OsRb₂O₂F₄ (C2/m), shear strain of +2.25% between the [010] and [100] directions; GGA-PBEsol; strain energy: 0.385 meV per atom; shear stress τ: 0.334 GPa
ZnBeS₂ (P4̄m2), uniaxial ε_[001] = +3%, ε⊥ = 0; mBEEF; strain energy: 4.632 meV per atom; uniaxial stress (tension positive): 3.040 GPa
vacancy-ordered double perovskite SnRb₂Cl₆, uniaxial ε_[001] = +2%, ε⊥ = 0; MACE-MPA-0 (machine-learned potential); strain energy: 0.508 meV per atom; uniaxial stress (tension positive): 0.262 GPa
1T-SnSSe, +3% [112̄0] uniaxial strain; LDA; strain energy: 6.003 meV per atom; uniaxial stress (tension positive): 2.774 GPa
BiAuCa₂ (Fm3̄m), -2.25% biaxial (001) strain at constant perpendicular cell length; HSE06; strain energy: 10.37 meV per atom; average in-plane stress (σxx + σyy)/2 (tensile > 0): -2.809 GPa
chalcopyrite InAgS₂, shear strain of +1.5% between the [100] and [001] directions; CHGNet 0.3.0 (machine-learned potential); strain energy: 0.105 meV per atom; shear stress τ: 0.103 GPa
BaHfP2O8 (C2/m), -1.5% uniaxial strain along [001]; GGA-PBEsol; strain energy: 0.938 meV per atom; uniaxial stress (tension positive): -1.335 GPa
Al₂GeS (I4̄2d), (110) biaxial strain, ε = -1%; GGA-PBEsol; strain energy: 1.873 meV per atom; average in-plane stress (σxx + σyy)/2 (tensile > 0): -1.386 GPa
K2NiF4-type Ca₂SiO₄, (100) biaxial strain, ε = +2%; rigid-ion Morse (force field); strain energy: 6.057 meV per atom; average in-plane stress (σxx + σyy)/2 (tensile > 0): 4.322 GPa
chalcopyrite SnZnN₂ (I4̄2d), +1% [001] uniaxial strain; r²SCAN; strain energy: 0.471 meV per atom; uniaxial stress (tension positive): 1.197 GPa
3R-MoS₂, +2% [0001] uniaxial strain; GFN1-xTB (tight binding) (remark: doubtful: it relaxed to a cell whose proportions differ from the given one's by over 8%); strain energy: 1.441 meV per atom; uniaxial stress (tension positive): 1.222 GPa
InGaSSe2 (Cc), -0.5% biaxial strain in the (010) plane; GGA-PBEsol; strain energy: 0.270 meV per atom; average in-plane stress (σxx + σyy)/2 (tensile > 0): -0.343 GPa
Tl₃Ca₃SeS₂Cl₃ (Cm), uniaxial ε_[100] = +2%, ε⊥ = 0; r2SCAN+rVV10; strain energy: 1.822 meV per atom; uniaxial stress (tension positive): 1.032 GPa
rhombohedral AlLaO₃ (R3̄c), -4.5% biaxial (0001) strain at constant perpendicular cell length; r2SCAN+D3(BJ)-ATM; strain energy: 78.75 meV per atom; average in-plane stress (σxx + σyy)/2 (tensile > 0): -29.30 GPa
NaGeSb (P6₃mc), +2% biaxial (0001) strain at constant perpendicular cell length; vdW-DF-cx; strain energy: 5.560 meV per atom; average in-plane stress (σxx + σyy)/2 (tensile > 0): 1.470 GPa
chalcostibite CuSbS₂, -1.5% [100] uniaxial strain; GGA-PBEsol; strain energy: 1.415 meV per atom; uniaxial stress (tension positive): -1.517 GPa
S (C2221), +1.5% biaxial strain in the (001) plane, other dimensions held; rev-vdW-DF2; strain energy: 0.188 meV per atom; average in-plane stress (σxx + σyy)/2 (tensile > 0): 0.395 GPa
Zn₄Cd₂MgO₇ (Cm), (001) biaxial strain, ε = +1%; GGA-PBEsol; strain energy: 1.482 meV per atom; average in-plane stress (σxx + σyy)/2 (tensile > 0): 2.200 GPa
stannite InZn₂CuS₄, +0.8% [110] uniaxial strain; PET-MAD-S 1.6 (machine-learned potential); strain energy: 0.302 meV per atom; uniaxial stress (tension positive): 0.597 GPa
Hg2Zn3S5 (R3m), -1% uniaxial strain along [11-20]; r²SCAN; strain energy: 0.444 meV per atom; uniaxial stress (tension positive): -0.653 GPa
ZnSiN₂ (R3m), shear strain of +4.5% between the [11̄00] and [0001] directions; MACE-MPA-0 (machine-learned potential); strain energy: 4.525 meV per atom; shear stress τ: 2.894 GPa
rock-salt PbSe (Fm3̄m), -3.6% [111] uniaxial strain; rSCAN; strain energy: 5.783 meV per atom; uniaxial stress (tension positive): -1.676 GPa
Li2CdSiSe2STe (Cm), +1.6% biaxial strain in the (001) plane; r²SCAN; strain energy: 2.163 meV per atom; average in-plane stress (σxx + σyy)/2 (tensile > 0): 0.868 GPa
NbRbSe₃ (Cmc2₁), (001) biaxial strain, ε = +1%; r²SCAN; strain energy: 0.721 meV per atom; average in-plane stress (σxx + σyy)/2 (tensile > 0): 0.372 GPa